With r2SCAN+rVV10, we obtain for monoclinic Pd2P3S (P21) a magnetic moment of 0.00 μB/atom.

Calculations on Na2AgCu3O6 (C2/m) (temperature: 300) with Boltzmann equation in r2SCAN+U yield a mean lattice thermal conductivity at 300 K by the Boltzmann equation in r2SCAN+U of 10.27 W/(m K), a lattice thermal conductivity in r2SCAN+U at 300 K in the worst direction of 2.28 W/(m K), a ratio of the lattice thermal conductivity in r2SCAN+U at 300 K in the best direction to that in the worst of 11.3, a mean width of the phonons, as a share of their frequency, in r2SCAN+U at 300 K of 2.2 % and a share of the lattice thermal conductivity that is tunnelling between modes at 300 K by the Boltzmann equation in r2SCAN+U of 3.67 %.

With r2SCAN meta-GGA, we obtain for trigonal Tl2AgInSb2Te2Se4(0001) (P-3m1) a surface energy of 0.21 J/m2.

Calculations on hexagonal PdCuGe(11-21) (P-62m) with r2SCAN meta-GGA yield a surface energy of 0.84 J/m2.

With r2SCAN meta-GGA, we obtain for tetragonal MoAlGe2 (P42/mnm) a magnetic moment of 0.00 μB/atom.

Calculations on hexagonal cobalt monogermanide (P63/mcm) with r2SCAN meta-GGA yield a volume of 13.5 Å³/atom.

Calculations on monoclinic CdBe2Te3 (Cc) with r2SCAN+rVV10 with the gap of HSE06, with independent particles yield a highest principal long-wave refractive index of 2.67 and an energy of the single oscillator that stands for its dispersion of 5.5 eV.

Calculations on rhombohedral Y4NiRh2Pd(02-21) (R-3m) (spin polarisation off) with DFT (PBEsol) yield a work function of 3.08 eV.

Calculations on tetragonal Ba4PdP2 (I-42d) with HSE06 hybrid DFT yield a theoretical least direct gap of 0.99 eV.

With r2SCAN meta-GGA, we obtain for monoclinic Pt6SbS11 (P2/m) a bulk modulus of 43 GPa.

With r2SCAN meta-GGA, we obtain for tetragonal LaRu2Ga2B (P4/mmm) a volume of 16.5 Å³/atom.

With r2SCAN+U, we obtain for hexagonal CuRhO2 (P63/mmc) a lattice thermal conductivity along a at 300 K by the Boltzmann equation in r2SCAN+U of 76.32 W/(m K), a lattice thermal conductivity along b at 300 K by the Boltzmann equation in r2SCAN+U of 76.32 W/(m K), a lattice thermal conductivity along c at 300 K by the Boltzmann equation in r2SCAN+U of 64.07 W/(m K), a lattice thermal conductivity in its best direction at 300 K by the Boltzmann equation in r2SCAN+U of 76.32 W/(m K), a free path beyond which half of the heat is carried at 300 K by the Boltzmann equation in r2SCAN+U of 103.3 nm and a mean lattice thermal conductivity with one isotope of each element at 300 K by the Boltzmann equation in r2SCAN+U of 75.11 W/(m K).